H_i near the a-Al<sub>2</sub>O<sub>3</sub>/1L-WSe<sub>2</sub> interface, 0.4 Å into the monolayer WSe2 from interface 2, bonded to 1 O at charge +1, bonded to 1 Al at charge -1 by HSE06+D3(BJ) (remark: one site in one model; one charge is only metastable; includes a wider rearrangement of the stack; not converged with the cell's size; its depth differs with its charge; this method missed its lab check) -> (+1/0) charge transition level above the VBM of monolayer WSe<sub>2</sub> 2.67 eV, E<sub>CBM</sub>(monolayer WSe<sub>2</sub>) − ε(+1/0) -0.93 eV, (+1/0) charge transition level above the a-Al<sub>2</sub>O<sub>3</sub> VBM 4.87 eV, trap depth below the conduction band of amorphous Al<sub>2</sub>O<sub>3</sub>, +1/0 transition 0.56 eV
W vacancy (V_W) close to the interface between amorphous HfO<sub>2</sub> and the underlying monolayer WSe<sub>2</sub>, 3.2 Å into the monolayer WSe2 from interface 1, at a site bonded to 6 Se by HSE06+D3(BJ) (remark: one site in one model; one charge is only metastable; the defect moves or rebonds away from this site; not converged with the cell's size; this method missed its lab check) -> (+3/+2) charge transition level above the VBM of monolayer WSe<sub>2</sub> -0.13 eV, E<sub>CBM</sub>(monolayer WSe<sub>2</sub>) − ε(+3/+2) 1.87 eV, (+3/+2) charge transition level above the a-HfO<sub>2</sub> VBM 2.23 eV, trap depth below the conduction band of amorphous HfO<sub>2</sub>, +3/+2 transition 3.33 eV
interstitial H near the h-BN/monolayer WSe<sub>2</sub> interface, 0.5 Å into the monolayer WSe2 from interface 2, bonded to 1 N at charge +1, bonded to 1 B at charge -1 by HSE06+D3(BJ) (remark: one site in one model; includes a wider rearrangement of the stack; not converged with the cell's size; this method missed its lab check) -> (+1/-1) charge transition level above the VBM of monolayer WSe<sub>2</sub> 1.28 eV, E<sub>CBM</sub>(monolayer WSe<sub>2</sub>) − ε(+1/-1) 0.47 eV, transition level above valence band of h-BN (+1/-1) 2.78 eV, transition level below conduction band of h-BN (+1/-1) 2.75 eV